At the PBE0-D3(BJ)/SMD//B3LYP-D4 with no outer waters level, the aqueous conversion of [Pb(C6H5O2)(H2O)2]⁺ (distorted seesaw, singlet, ligand bound by 1 phenolic O and 1 phenolic OH, protonated at coordinated phenolic O) to [Pb(C6H5O2)(H2O)3]⁺ (seesaw, singlet, ligand bound by 1 phenolic O, protonated at phenolic O) (balanced by liquid water; ligand, in any protonation state: catecholate) (remark: not checked against measurements) shows a standard Gibbs energy change at 25 °C of 14.9 kJ mol⁻¹. At the r²SCAN level, a Zn atom (bonded to 4 O; 3.45 Å from the defect) at an O vacancy holding two H (charge +2; as one H on metal and a hydroxyl; the missing O was bonded to 4 Zn; nearest metals Zn at 1.9 Å, Zn at 2.0 Å, Zn at 2.2 Å, Zn at 2.4 Å and Zn at 2.7 Å) in amorphous In-Zn oxide (In:Zn = 1:5) (remark: not checked against measurements; a learned potential made the glass; without the cell's charged background, about 0.2 eV higher per unit of positive charge; with the core hole its sign may differ) shows an initial-state Zn 1s core-level shift (CLS) from the mean Zn binding energy in the defect-free film of -0.11 eV and an initial-state chemical shift of the Zn 1s XPS binding energy from the same atom's defect-free value of -0.01 eV. At the HSE06 on r2SCAN geometries level, an H atom (neighbours Ga at 1.61 Å (which has 3 O), In at 2.42 Å (5 O); nearest O at 2.61 and 2.77 Å) at an O vacancy holding one H (charge +1; as H on metal; the missing O was bonded to 2 In, 1 Ga and 1 Zn; nearest metals Ga at 2.1 Å, In at 2.2 Å, Zn at 2.3 Å, In at 2.9 Å and Ga at 3.5 Å) in In-Ga-Zn oxide (amorphous, 2:3:1 metal atomic ratio) (remark: such values missed their lab check, which had only other elements; a learned potential made the glass) shows a ²H quadrupole coupling constant C_Q of 0.063 MHz and an electric field gradient asymmetry parameter of 0.17. At the r2SCAN on HSE06 geometries level, N on O's site next to interstitial H in θ-Al2O3 in C2/m (charge +1, spin 1/2, on the O site with 3 Al at a mean 1.79 Å, about C1 symmetry, nucleus: N with 3 Al at 1.82 to 1.91 Å, part of the defect and with the most spin) (remark: this charge is never the stable one) shows a ¹⁴N nuclear quadrupole coupling constant of 5.46 MHz and a N↑ − N↓ in the atom's Voronoi cell of 0.838 electrons. At the HSE06 on r2SCAN geometries level, an O atom (bonded to 1 In and 2 Ga; 2.70 Å from the defect) at interstitial H (charge -1; as H on metal; nearest metals Ga at 1.6 Å, In at 2.1 Å, Ga at 3.0 Å, Ga at 3.1 Å and Ga at 3.4 Å) in amorphous In-Ga oxide (In:Ga = 2:1) (remark: such values missed their lab check; a learned potential made the glass; usually not the lowest form at this charge) shows a ¹⁷O quadrupolar coupling constant C_Q of 4.12 MHz. According to HSE06 on r2SCAN geometries, the 24 In atoms in amorphous InGaZnO4 quenched at 3 K/ps (quenched, defect-free, sample ID 6) (remark: such values missed their lab check, which had only other elements; a learned potential made the glass) has an average magnitude of the ¹¹⁵In quadrupole coupling constant C_Q over all In atoms of 204 MHz, a mean indium-115 quadrupolar coupling magnitude C_Q for the 13 atoms with 5 oxygen nearest neighbours of 219 MHz and a mean indium-115 quadrupolar coupling magnitude C_Q for the 10 atoms with 6 oxygen nearest neighbours of 184 MHz. At the HSE06 on r2SCAN geometries level, a Ga atom (with a share of the trapped electrons; neighbours O at 1.91, 1.92 and 1.94 Å; nearest metal Ga at 2.67 Å; 1.65 Å from the defect) at an O vacancy (charge 0; the missing O was bonded to 2 Ga and 1 Zn; nearest metals Ga at 1.4 Å, Ga at 1.7 Å, Zn at 2.1 Å, Ga at 3.5 Å and Ga at 3.8 Å) in non-crystalline Ga-Zn oxide of metal composition Ga:Zn = 2:1 (remark: such values missed their lab check; a learned potential made the glass) shows a ⁷¹Ga quadrupole coupling C_Q (eQV_zz/h) of -17.7 MHz and an electric field gradient asymmetry parameter of 0.61. At the r²SCAN level, Ge-for-Ta substitution in amorphous TaC (site-averaged) (remark: not checked against measurements; a learned potential made the glass; sites were chosen for an easy hop of the host's atom) shows a barrier to jump into a neighbouring Ta vacancy of 0.38 eV. According to PBEsol on r2SCAN geometries, the recoil ejection of Mo from the surface of initially adsorbate-free Mo(110) slab with N added at an areal density of 3.6 nm⁻² (kick along the outward normal to Mo, 10 Mo-Mo and 1 Mo-N bonds to the surface, 1.08 Å below the highest atom, 0.84 nm² cell at 0 K) (remark: the same calculation in r2SCAN missed its lab check on differences between elements' cohesive energies) has an E_removal (neutral Mo to infinite separation, unrelaxed) of 10.38 eV. According to r2SCAN-D4//ωB97X-D3(BJ), the gas-phase dissociation NbPhCl4 → NbCl4 + Ph (remark: not checked against measurements) has an energy required to break the bond at T = 0 K of 2.09 eV. At the HSE06 on r2SCAN geometries level, an In atom (bonded to 6 O; 3.86 Å from the defect) at an O vacancy (charge +2; the missing O was bonded to 1 In and 2 Ga; nearest metals In at 2.1 Å, Ga at 2.2 Å, Ga at 2.4 Å, Ga at 3.0 Å and Ga at 3.7 Å) in non-crystalline In-Ga oxide of metal composition In:Ga = 1:2 (remark: such values missed their lab check, which had only other elements; a learned potential made the glass; includes a lasting rearrangement of the glass) shows a ¹¹⁵In NQCC (C_Q) of -161 MHz. At the ωB97X-D3(BJ) level, an intermediate of the proton-transfer (protolysis) reaction PtF6 + HI → PtF5I + HF in the gas phase (triplet, whose only reacting bonds are the old Pt-F and the new H-F) shows a Mayer bond order (MBO) of the additional F–H bond linking the reactants of 0.14, a Hirshfeld fragment charge (first reactant) of -0.64 e and a net spin population on the first reactant fragment of 0.38. At the r²SCAN level, a Ti substitutional on Hf paired with a Mg substitutional on Hf in monoclinic HfO2 (spin-polarized, total moment 1 μB at charge state -1 and 0 μB at charge state -2) (remark: one charge is never the lowest (negative U); such values missed their lab check) shows a ħΩ (charge -1, -1/-2 configuration coordinate) of 22 meV, an E_rel (q = -2, from the q = -1 geometry) of 1.06 eV, a S (q = -2, from the q = -1 geometry) of 28, a ħΩ (charge -2, -1/-2 configuration coordinate) of 31 meV and a luminescence band width at 0 K for capture of an electron by the defect with charge -1 of 0.56 eV. According to transition-state theory on rev-vdW-DF2//r2SCAN+rVV10, the reaction Si-H* + InMe3 → Si-InMe2* + CH4 (ligand exchange on a hydrogen-ended surface) on Si(110) slab whose topmost Si atoms each carry one H (computational cell spanning 1.25 nm^2) (remark: not checked against measurements) has a log10 of the number of barrier crossings per second per free site from the gas at 1 Torr and 100 °C of -10.3, a log10 of the number of barrier crossings per second per free site from the gas at 1 Torr and 200 °C of -8.1, a log10 of the number of barrier crossings per second per free site from the gas at 1 Torr and 300 °C of -6.7, a log10 of the number of barrier crossings per second per free site from the gas at 1 Torr and 400 °C of -5.6, a base-10 log of the elementary-step rate constant, in s⁻¹, from the adsorbed initial state at 100 °C of -3.2 and a base-10 log of the elementary-step rate constant, in s⁻¹, from the adsorbed initial state at 200 °C of 0.1. According to rev-vdW-DF2, an ordered monolayer of the phosphonic acid C12H11O3P (R-PO(OH)2 → RPO3H* + ½ H2, R = biphenyl-4-yl) on Cu(100) (clean surface) (surface density 3.94 molecules per nm², 2 in each cell) (remark: this kind of calculation missed its lab check; such changes were mostly too negative) has a ΔWF upon coating of -1.35 eV. At the rev-vdW-DF2 level, the reaction Al(CH3CH(CH2)CH3)(acac)* → Al(acac)* + CH3CH(CH2)CH3* on Al/Cu-terminated η2-CuAl(001) (axes b < c < a) (acac: acetylacetonate) (remark: the barrier may be too low, as DFT didn't follow the whole path; a much lower path may exist) shows an Al–C distance in the transition state, breaking bond of 2.86 Å, a TS imaginary mode frequency with a frozen slab (absolute value) of 50 cm⁻¹, a net Bader charge of the adsorbate at the transition state of -0.79 e and a ZPE correction to the forward barrier of -0.04 eV.